| Crystal | Symmetry | Case | Functional | Remark | Result |
|---|---|---|---|---|---|
| MgSr₂H₆ | P-3m1 | (10-10) surface, 18.7 Å film | PBE | - | electron affinity 1.14 eV |
| AlTa₃C₂ | P6₃/mmc | Zr dopant on a Ta site (Zr_Ta) (3-fold site), 16.7% Zr | PBE | - | density of states within about 0.4 eV of the Fermi level 0.305 states/eV per atom |
| Al₂ZnP₂I₂ | Fmm2 | atomically thin sheet, 2 layers | PBE+D3(BJ) | doubtful | ionization potential 4.87 eV |
| thallium tetrafluoroaluminate | P4/mmm | O dopant on a F site (O_F) (1-fold site), 12.5% O | PBE | - | net spin moment of the cell 1 μB; largest spin moment on one atom 0.423 μB |
| dihafnium sulfide | P6₃/mmc | neutral Hf-site vacancy (V_Hf), 24-atom cell | PBE | doubtful | density of states within about 0.4 eV of the Fermi level 0.501 states/eV per atom |
| Al₃InN₂AsP | Pm | - | LDA | - | density of states within about 0.4 eV of the Fermi level 0.099 states/eV per atom |
| ordered Mo₀.₇₅W₀.₂₅Si₂ | Immm | (010) surface, 11.7 Å film | r2SCAN+rVV10 | - | density of states within about 0.2 eV of the Fermi level 0.259 states/eV per atom |
| PdSeS | Pca2₁ | (100) surface, 11.6 Å film | PBEsol | - | work function 4.71 eV |
| NbTaCN | P3m1 | - | PBE | - | calculated band gap 0.00 eV |
| SnZnMgGeO₆ | R3 | Al dopant on a Zn site (Al_Zn), 1 in 4 | optB88-vdW | doubtful: it includes the strain energy of another functional's geometry | substitution energy -2.38 eV |
| Mg₇Li | P-6m2 | Zr dopant on a Li site (Zr_Li), 16.7% Zr | PBE | doubtful: differences from other cells or methods may come from unequal k-meshes, smearings or other settings | density of states within about 0.4 eV of the Fermi level 0.460 states/eV per atom |
| InGaS₃ | R-3 | - | PBEsol | doubtful | static permittivity 23.0 |
| SnGa | I-4m2 | (100) surface, 13.9 Å film | LDA | - | work function 4.23 eV |
| NbTaHfC₃ | P3m1 | Sc dopant on a Ta site (Sc_Ta), 1 in 4 | SCAN | - | density of states within about 0.4 eV of the Fermi level 0.242 states/eV per atom |
| SnZnCTe | R3m | - | WC | - | volume 21.8 Å³ per atom |
| Al₃GaIn₂N₆ | Cm | O dopant on a N site (O_N) (next to 3 Al and 1 In), 1 in 18 | PBEsol | - | substitution energy -1.40 eV |